[r2SCAN meta-GGA] tetragonal PuTc₂Ge₂C (P4/mmm): absorptive part of the interband relative permittivity at 3 eV = 15, absorptive part of the interband relative permittivity at 5 eV = 13
[r2SCAN meta-GGA] Pd5GeP (P4/mmm): absorptive part of the interband relative permittivity at 3 eV = 12, absorptive part of the interband relative permittivity at 5 eV = 6.6
[r2SCAN meta-GGA] YRh4B4 (P42/nmc): absorptive part of the interband relative permittivity at 3 eV = 16, absorptive part of the interband relative permittivity at 5 eV = 9.0
[r2SCAN meta-GGA] monoclinic Sc₃PtGa₃ (C2/m): absorptive part of the interband relative permittivity at 0.5 eV = 53, absorptive part of the interband relative permittivity at 0.75 eV = 46, absorptive part of the interband relative permittivity at 1 eV = 38, absorptive part of the interband relative permittivity at 1.25 eV = 30, absorptive part of the interband relative permittivity at 1.5 eV = 23, absorptive part of the interband relative permittivity at 2 eV = 14
[r2SCAN meta-GGA] rhombohedral Ti₈C₅O₃ (R3̄m): absorptive part of the interband relative permittivity at 3 eV = 9.4, absorptive part of the interband relative permittivity at 5 eV = 9.9
[r2SCAN meta-GGA] monoclinic Mg₂Pd₅Pt₅ (C2/m): absorptive part of the interband relative permittivity at 3 eV = 11, absorptive part of the interband relative permittivity at 5 eV = 4.9
[r2SCAN meta-GGA] tetragonal Zr₂AuAl (P4/mmm): absorptive part of the interband relative permittivity at 3 eV = 14, absorptive part of the interband relative permittivity at 5 eV = 8.8
[r2SCAN meta-GGA] tetragonal Sc₃VRu₄ (P4/mmm): absorptive part of the interband relative permittivity at 3 eV = 21, absorptive part of the interband relative permittivity at 5 eV = 13
[r2SCAN meta-GGA] monoclinic CuAgAu₄ (C2/m): absorptive part of the interband relative permittivity at 3 eV = 7.0, absorptive part of the interband relative permittivity at 5 eV = 4.7
[r2SCAN meta-GGA] monoclinic Ba₃In₂Si₄ (C2/m): absorptive part of the interband relative permittivity at 3 eV = 19, absorptive part of the interband relative permittivity at 5 eV = 6.5
[r2SCAN meta-GGA] cubic YPb₃ (Pm3̄m): absorptive part of the interband relative permittivity at 0.5 eV = 54, absorptive part of the interband relative permittivity at 0.75 eV = 43, absorptive part of the interband relative permittivity at 1 eV = 46, absorptive part of the interband relative permittivity at 1.25 eV = 43, absorptive part of the interband relative permittivity at 1.5 eV = 35, absorptive part of the interband relative permittivity at 2 eV = 20
[r2SCAN+rVV10] monoclinic AgBi₂Se₄ (C2/m): absorptive part of the interband relative permittivity at 3 eV = 19, absorptive part of the interband relative permittivity at 5 eV = 6.9
[r2SCAN meta-GGA] rhombohedral CuAu₆ (R3̄m): absorptive part of the interband relative permittivity at 3 eV = 5.7, absorptive part of the interband relative permittivity at 5 eV = 4.5
[r2SCAN meta-GGA] tetragonal HfGeS (I4/mmm): absorptive part of the interband relative permittivity at 0.5 eV = 7.1, absorptive part of the interband relative permittivity at 0.75 eV = 4.7, absorptive part of the interband relative permittivity at 1 eV = 4.8, absorptive part of the interband relative permittivity at 1.25 eV = 5.9, absorptive part of the interband relative permittivity at 1.5 eV = 6.6, absorptive part of the interband relative permittivity at 2 eV = 7.9
[r2SCAN meta-GGA] cubic Sc₃Mg₅ (Im3̄m): absorptive part of the interband relative permittivity at 3 eV = 9.4, absorptive part of the interband relative permittivity at 5 eV = 9.3
[r2SCAN meta-GGA] tetragonal Hf₃Ag₅ (P4/mmm): absorptive part of the interband relative permittivity at 3 eV = 8.5, absorptive part of the interband relative permittivity at 5 eV = 5.1
[r2SCAN meta-GGA] CrIr5 (Cmmm): absorptive part of the interband relative permittivity at 3 eV = 24, absorptive part of the interband relative permittivity at 5 eV = 7.3
[r2SCAN meta-GGA] Cu2Al5 (C2/c): absorptive part of the interband relative permittivity at 3 eV = 15, absorptive part of the interband relative permittivity at 5 eV = 3.5
[r2SCAN meta-GGA] orthorhombic Y₂NiSi (Amm2): absorptive part of the interband relative permittivity at 3 eV = 8.2, absorptive part of the interband relative permittivity at 5 eV = 7.6
[r2SCAN meta-GGA] monoclinic ScTiMo₂C₃ (Cm): absorptive part of the interband relative permittivity at 3 eV = 14, absorptive part of the interband relative permittivity at 5 eV = 11
[r2SCAN meta-GGA] tetragonal FeCo₂Zn (P4/mmm): absorptive part of the interband relative permittivity at 3 eV = 15, absorptive part of the interband relative permittivity at 5 eV = 5.0
[r2SCAN meta-GGA] tetragonal YAg₈ (I4/mmm): absorptive part of the interband relative permittivity at 0.5 eV = 126, absorptive part of the interband relative permittivity at 0.75 eV = 56, absorptive part of the interband relative permittivity at 1 eV = 45, absorptive part of the interband relative permittivity at 1.25 eV = 24, absorptive part of the interband relative permittivity at 1.5 eV = 14, absorptive part of the interband relative permittivity at 2 eV = 7.3
[r2SCAN meta-GGA] CaMg2In8 (C2/m): absorptive part of the interband relative permittivity at 3 eV = 6.9, absorptive part of the interband relative permittivity at 5 eV = 1.7
[r2SCAN meta-GGA] tetragonal Ag₅Al₄ (I4/mmm): absorptive part of the interband relative permittivity at 0.5 eV = 109, absorptive part of the interband relative permittivity at 0.75 eV = 83, absorptive part of the interband relative permittivity at 1 eV = 52, absorptive part of the interband relative permittivity at 1.25 eV = 40, absorptive part of the interband relative permittivity at 1.5 eV = 30, absorptive part of the interband relative permittivity at 2 eV = 16
[r2SCAN+U] quadruple perovskite YbCu₃Mn₄O₁₂: absorptive part of the interband relative permittivity at 0.5 eV = 4.3, absorptive part of the interband relative permittivity at 0.75 eV = 1.9, absorptive part of the interband relative permittivity at 1 eV = 2.0, absorptive part of the interband relative permittivity at 1.25 eV = 1.9, absorptive part of the interband relative permittivity at 1.5 eV = 2.2, absorptive part of the interband relative permittivity at 2 eV = 4.9
[r2SCAN meta-GGA] hexagonal Y₃Pd₂Zn₃ (P6̄2m): absorptive part of the interband relative permittivity at 0.5 eV = 104, absorptive part of the interband relative permittivity at 0.75 eV = 73, absorptive part of the interband relative permittivity at 1 eV = 42, absorptive part of the interband relative permittivity at 1.25 eV = 29, absorptive part of the interband relative permittivity at 1.5 eV = 18, absorptive part of the interband relative permittivity at 2 eV = 12
[r2SCAN meta-GGA] tetragonal Pd₅Pt₄Au (P4/mmm): absorptive part of the interband relative permittivity at 0.5 eV = 118, absorptive part of the interband relative permittivity at 0.75 eV = 65, absorptive part of the interband relative permittivity at 1 eV = 46, absorptive part of the interband relative permittivity at 1.25 eV = 37, absorptive part of the interband relative permittivity at 1.5 eV = 30, absorptive part of the interband relative permittivity at 2 eV = 18
[r2SCAN meta-GGA] BaAu8Bi3 (P3m1): absorptive part of the interband relative permittivity at 0.5 eV = 53, absorptive part of the interband relative permittivity at 0.75 eV = 56, absorptive part of the interband relative permittivity at 1 eV = 55, absorptive part of the interband relative permittivity at 1.25 eV = 42, absorptive part of the interband relative permittivity at 1.5 eV = 37, absorptive part of the interband relative permittivity at 2 eV = 25
[r2SCAN meta-GGA] hexagonal YPdPb (P6̄2m): absorptive part of the interband relative permittivity at 3 eV = 19, absorptive part of the interband relative permittivity at 5 eV = 7.7
[r2SCAN meta-GGA] orthorhombic YZn₄ (Cmcm): absorptive part of the interband relative permittivity at 0.5 eV = 97, absorptive part of the interband relative permittivity at 0.75 eV = 72, absorptive part of the interband relative permittivity at 1 eV = 42, absorptive part of the interband relative permittivity at 1.25 eV = 25, absorptive part of the interband relative permittivity at 1.5 eV = 16, absorptive part of the interband relative permittivity at 2 eV = 7.3
[r2SCAN meta-GGA] hexagonal LaCuGe (P6̄m2): absorptive part of the interband relative permittivity at 0.5 eV = 15, absorptive part of the interband relative permittivity at 0.75 eV = 18, absorptive part of the interband relative permittivity at 1 eV = 31, absorptive part of the interband relative permittivity at 1.25 eV = 41, absorptive part of the interband relative permittivity at 1.5 eV = 17, absorptive part of the interband relative permittivity at 2 eV = 13
[r2SCAN meta-GGA] monoclinic SrMg₉In₃ (C2/m): absorptive part of the interband relative permittivity at 0.5 eV = 125, absorptive part of the interband relative permittivity at 0.75 eV = 85, absorptive part of the interband relative permittivity at 1 eV = 55, absorptive part of the interband relative permittivity at 1.25 eV = 47, absorptive part of the interband relative permittivity at 1.5 eV = 37, absorptive part of the interband relative permittivity at 2 eV = 20